PBE predicts that Bi_Ge (site 1 of 2) in ordered Sn0.25Ge0.5Si0.25O2 [Cmm2] (1 in every 4 substituted) has a cell parameter a of 6.469 angstrom, a b-axis lattice constant of 6.598 angstrom, a lattice parameter c of 6.049 angstrom, a mean dopant-site bond length (CN = 6) of 2.173 angstrom and a per-atom volume change ΔV/V0 of 7.778 %.
r2SCAN+D3(BJ)-ATM predicts that the (100) surface of InGaAl2N4 [I-4] (9.1 Å film) has a theoretical band gap Eg of 0.7 eV.
PET-OMAD-S (machine-learned potential) gives the (010) face of ordered Mg0.25Cd0.25Zn0.5O [Amm2] (3.9 Å thick film) a specific surface energy of 2.6 J m-2.
PBEsol predicts that the (11-20) surface of FeCo6 [R-3m] (3.7 Å film) has an average distance from each atom to its closest neighbor of 2.304 angstrom, a slab thickness between the outermost nuclei of 2.391 angstrom and a closest atom–atom distance of 2.226 angstrom.
optB86b-vdW gives the (110) surface of B2 AuMg [Pm-3m] (13.8 Å film) a near-Fermi-level density of states (DOS, window half-width ≈ 0.2 eV) of 0.291 states/eV per atom.
PBE predicts that SnZrHf2S8 [C2/m] has a volume per atom of 24 A^3/atom.
PBEsol predicts that Co2W2BAs [Pmn2_1] has a volume per atom of 12 A^3/atom.
PBEsol gives the (010) surface of TlBiCl4 [Cmmm] (15.2 Å film) an E_vac − E_VBM of 6.3 eV.